With LDA, we obtain for monoclinic As5 Ga5 In1 P1 [No. 6] a calculated gap between filled and empty levels of 0.189 eV.

Calculations on hexagonal molybdenum mononitride (MoN) [No. 194] with GGA-PBEsol yield a lattice constant a of 2.830 Å and a lattice constant c of 11.29 Å.